First-principles data

With WC, we obtain for BaFeSbO$_6$ (#149) (non-spin-polarized) (remark: doubtful: it includes the strain energy of another functional's geometry) an energy relative to the ferromagnetic start of 988.7 meV per Fe atom.
Calculations on FePdB$_2$ (#74) (non-spin-polarized) with r2SCAN (remark: doubtful: it includes the strain energy of another functional's geometry) yield an energy relative to the ferromagnetic start of 151.9 meV per Fe atom.